Task: estimate the r2SCAN meta-GGA result for a Zn atom (neighbours O at 1.97, 1.98, 2.16 and 2.33 Å; H at 1.68 Å; nearest metal Zn at 2.85 Å; 1.68 Å from the defect) at interstitial H (charge -1; as H on metal; nearest metals Zn at 1.7 Å, Zn at 1.9 Å, Zn at 2.1 Å, Ga at 2.7 Å and Zn at 2.7 Å) in low-density amorphous InGaZnO4 (5.53 g/cm³) (remark: not checked against measurements; a learned potential made the glass; usually not the lowest form at this charge; without the cell's charged background, about 0.2 eV higher per unit of positive charge; with the core hole its sign may differ).
Answer: initial-state contribution to the Zn 1s binding energy shift from the average over Zn atoms in the defect-free film 0.03 eV and ΔE_B(Zn 1s, initial state) with respect to the same site in the defect-free cell -0.38 eV